Task: estimate the PET-OMat-S (machine-learned potential) result for orthorhombic Ta4TiTl3 in #65 (remark: doubtful: the cell and its end members may not have kept one structure).
Answer: energy of mixing from Ti5Tl3 and Ta5Tl3 in the Cmmm structure 15.93 meV/atom

Task: estimate the DFT-PBEsol result for Ta3Ti2Tl3 in Amm2 (remark: doubtful: the cell and its end members may not have kept one structure).
Answer: energy of mixing from Ti5Tl3 and Ta5Tl3 in the Cmmm structure 28.22 meV/atom